Nb5Ta7 [No. 71]
functional: r²SCAN
spectral width of the indefinite-permittivity range: 0.00 eV
interband ε2 averaged over 800–2500 nm: 8.6

Ca3Ag2Au4 [C2/m]
functional: r²SCAN
spectral width of the indefinite-permittivity range: 0.00 eV
interband ε2 averaged over 800–2500 nm: 18

AuMg5 [No. 65]
functional: r²SCAN
spectral width of the indefinite-permittivity range: 0.00 eV
interband ε2 averaged over 800–2500 nm: 50

AgPd2Te3 [P-3m1]
functional: r²SCAN
spectral width of the indefinite-permittivity range: 0.00 eV
interband ε2 averaged over 800–2500 nm: 33

BaAl11 [I41/amd]
functional: r²SCAN
spectral width of the indefinite-permittivity range: 0.00 eV
interband ε2 averaged over 800–2500 nm: 106

AgAlAu4Sc2 [No. 166]
functional: r²SCAN
spectral width of the indefinite-permittivity range: 0.00 eV
interband ε2 averaged over 800–2500 nm: 48

Sc3MgRu4 [R-3m]
functional: r²SCAN
spectral width of the indefinite-permittivity range: 0.00 eV
interband ε2 averaged over 800–2500 nm: 47

Ti6AlAs2 [P-62m]
functional: r²SCAN
spectral width of the indefinite-permittivity range: 0.00 eV
interband ε2 averaged over 800–2500 nm: 40

SrPd2Sn2 [I4/mmm]
functional: r²SCAN
spectral width of the indefinite-permittivity range: 0.00 eV
interband ε2 averaged over 800–2500 nm: 17

Ag2CaMg3 [No. 191]
functional: r²SCAN
spectral width of the indefinite-permittivity range: 0.00 eV
interband ε2 averaged over 800–2500 nm: 34

Al6MgSc5 [No. 71]
functional: r²SCAN
spectral width of the indefinite-permittivity range: 0.00 eV
interband ε2 averaged over 800–2500 nm: 29

Ba2IrN2Rh [No. 47]
functional: r²SCAN
spectral width of the indefinite-permittivity range: 1.28 eV
interband ε2 averaged over 800–2500 nm: 8.1

AuCu2Pt5Y2 [No. 127]
functional: r²SCAN
spectral width of the indefinite-permittivity range: 0.00 eV
interband ε2 averaged over 800–2500 nm: 42

Mg2Pt3Zn [Cmmm]
functional: r²SCAN
spectral width of the indefinite-permittivity range: 0.00 eV
interband ε2 averaged over 800–2500 nm: 17

SeSi3Te4Y8 [No. 166]
functional: r²SCAN+rVV10
spectral width of the indefinite-permittivity range: 0.00 eV
interband ε2 averaged over 800–2500 nm: 4.1

Laves phase Fe3GeU2 [No. 194]
functional: r²SCAN
spectral width of the indefinite-permittivity range: 0.00 eV
interband ε2 averaged over 800–2500 nm: 51

AgSb2Te3 [No. 71]
functional: r²SCAN+rVV10
spectral width of the indefinite-permittivity range: 0.28 eV
interband ε2 averaged over 800–2500 nm: 45

BaAg2Ga6 [Immm]
functional: r²SCAN
spectral width of the indefinite-permittivity range: 0.00 eV
interband ε2 averaged over 800–2500 nm: 26

Au2Er5Sb [No. 140]
functional: r²SCAN
spectral width of the indefinite-permittivity range: 0.00 eV
interband ε2 averaged over 800–2500 nm: 35

Co4CrMn3 [No. 139]
functional: r²SCAN
spectral width of the indefinite-permittivity range: 0.00 eV
interband ε2 averaged over 800–2500 nm: 53

BaSr2 [No. 166]
functional: r²SCAN
spectral width of the indefinite-permittivity range: 0.00 eV
interband ε2 averaged over 800–2500 nm: 22

Ca3Ge3Ir2 [No. 63]
functional: r²SCAN
spectral width of the indefinite-permittivity range: 0.00 eV
interband ε2 averaged over 800–2500 nm: 29

Hf2Rh3Ti [No. 164]
functional: r²SCAN
spectral width of the indefinite-permittivity range: 0.00 eV
interband ε2 averaged over 800–2500 nm: 20

Ag4La2MgZn3 [No. 115]
functional: r²SCAN
spectral width of the indefinite-permittivity range: 0.00 eV
interband ε2 averaged over 800–2500 nm: 36

Al2Mg5Sn [No. 140]
functional: r²SCAN
spectral width of the indefinite-permittivity range: 0.00 eV
interband ε2 averaged over 800–2500 nm: 62

Ca5Mg2Zn [No. 55]
functional: r²SCAN
spectral width of the indefinite-permittivity range: 0.00 eV
interband ε2 averaged over 800–2500 nm: 34

Zn8Al [I4/mmm]
functional: r²SCAN
spectral width of the indefinite-permittivity range: 0.34 eV
interband ε2 averaged over 800–2500 nm: 33

Al10LaRh2 [No. 63]
functional: r²SCAN
spectral width of the indefinite-permittivity range: 0.00 eV
interband ε2 averaged over 800–2500 nm: 47

Ba2Pd3PtIn4 [P-4m2]
functional: r²SCAN
spectral width of the indefinite-permittivity range: 0.00 eV
interband ε2 averaged over 800–2500 nm: 36

CuFeGa2Pt4 [No. 123]
functional: r²SCAN
spectral width of the indefinite-permittivity range: 0.00 eV
interband ε2 averaged over 800–2500 nm: 21

Ga4In3Sn4 [No. 38]
functional: r²SCAN
spectral width of the indefinite-permittivity range: 0.00 eV
interband ε2 averaged over 800–2500 nm: 117

Al3Au4Cu4 [No. 139]
functional: r²SCAN
spectral width of the indefinite-permittivity range: 0.00 eV
interband ε2 averaged over 800–2500 nm: 48